Calculated properties

r²SCAN+rVV10 gives β-DyH2 (111) on a tetragonal Ti2N (210) substrate a work of interfacial separation of 2.03 J/m², a closest atomic contact across the interface of 1.94 Å and an interfacial contact potential of -1.02 eV.
r²SCAN+rVV10 predicts that P63mc AlN(11-20) on R-3m NaN3(01-12) has a work of interfacial separation of 0.793 J/m², a closest atomic contact across the interface of 2.02 Å and an interface dipole Δ of 2.32 eV.
r²SCAN+rVV10 predicts that P-4m2 Ga2AsP(100) [zincblende (110)] on I4/mmm Ba2ZnN2(101) has a work of interfacial separation of 0.696 J/m², a closest atomic contact across the interface of 1.89 Å and an interface dipole Δ of 2.83 eV.
r²SCAN+rVV10 gives cubic LiCl (100) on a cubic BaSe (100) substrate a work of interfacial separation of 0.337 J/m², a closest atomic contact across the interface of 2.60 Å and an interface dipole Δ of 0.805 eV.
r²SCAN+rVV10 gives cubic ScAl3 (111) on a hexagonal Cr2AlC (0001) substrate a work of interfacial separation of 4.83 J/m², a closest atomic contact across the interface of 2.62 Å and an interfacial contact potential of -0.315 eV.
r²SCAN+rVV10 gives I4/mmm TiAl3(001) on R-3m KSmS2(10-14) (remark: this method failed a lab check: work of separation) a work of interfacial separation of 0.971 J/m².
r²SCAN+rVV10 gives hexagonal BN (0001) on a rhombohedral AlF3 (10-11) substrate a work of interfacial separation of 0.173 J/m², a closest atomic contact across the interface of 2.74 Å and an interface dipole Δ of -0.161 eV.
r²SCAN+rVV10 predicts that Im-3m Mo(111) on P-3m1 BaMg2As2(0001) (remark: this method failed a lab check: work of separation) has a work of interfacial separation of 2.61 J/m².